First-principles data

| Formula | Space group | System | Method | Size of cubic forces relative to harmonic forces in per cent for classical thermal motion | Percentage contribution of four-phonon processes to the scattering of heat-carrying phonons | Percentage of lattice thermal conductivity from wave-like tunnelling |
|---|---|---|---|---|---|---|
| SmBi₂O₄I | P4/mmm, tetragonal | at 600 K | DFT-r2SCAN | 22 | 22 | 11 |
| MgRuO₄ | P2/c, monoclinic | at 300 K | DFT-r2SCAN | 15 | 6 | 5 |
| GaAlF₆ | R-3, rhombohedral | at 600 K | DFT-r2SCAN | 22 | 12 | 10 |
| Ho₂NiB₄O₁₀ | P2₁/c, monoclinic | at 300 K | r2SCAN+U | 11 | 4 | 5 |
| LiErW₂O₈ | P2/c, monoclinic | at 300 K | DFT-r2SCAN | 14 | 10 | 26 |
| Na2Ti3O7-type Li₂Ti₃O₇ | - | at 300 K | DFT-r2SCAN | 15 | 7 | 17 |
| Y₂NiB₄O₁₀ | P2₁/c, monoclinic | at 300 K | r2SCAN+U | 11 | 2 | 4 |
| Sc₂O₂S | P6₃/mmc, hexagonal | at 600 K | DFT-r2SCAN | 20 | 9 | 6 |
| Ruddlesden-Popper Sr₂IrO₄ | - | at 300 K | DFT-r2SCAN | 17 | 16 | 16 |
| K₃Ba₂US₆ | C2/m, monoclinic | at 300 K | r2SCAN+rVV10 | 20 | 19 | 8 |
| BaFe₂(P₂O₇)₂ | C2/c, monoclinic | at 300 K | r2SCAN+U | 13 | 13 | 33 |
| Mo₂O₃ | R-3c, rhombohedral | at 600 K | r2SCAN+U | 22 | 5 | 3 |
| La₂Ti₂O₇ | C2/m, monoclinic | at 300 K | DFT-r2SCAN | 16 | 13 | 9 |
| YFeW2O8 | P-1 | at 300 K | r2SCAN+U | 15 | 7 | 16 |
| CaPtO3 | Cmcm | at 600 K | DFT-r2SCAN | 19 | 10 | 3 |
| MgInCrO₄ | P4₁22, tetragonal | at 600 K | r2SCAN+U | 22 | 6 | 7 |
| Li₂AlO(BO₃) | P2₁/c, monoclinic | at 600 K | DFT-r2SCAN | 21 | 19 | 25 |
| Ir₃Ge₇ | Im-3m, cubic | at 600 K | DFT-r2SCAN | 23 | 6 | 10 |
| PtGaTaO6 | P42nm | at 300 K | DFT-r2SCAN | 14 | 4 | 3 |
| SrGeOSe₂ | P2₁2₁2₁, orthorhombic | at 300 K | DFT-r2SCAN | 18 | 8 | 15 |
| NaAcPo₂ | R-3m, rhombohedral | at 300 K | r2SCAN+rVV10 | 24 | 15 | 3 |
| LuCuS2 | P3m1 | at 300 K | DFT-r2SCAN | 21 | 16 | 2 |
| CaAg₂ZnF₈ | P-1, triclinic | at 300 K | DFT-r2SCAN | 24 | 27 | 35 |
| Rh2O3(II)-type Ga₂O₃ | - | at 600 K | DFT-r2SCAN | 19 | 9 | 20 |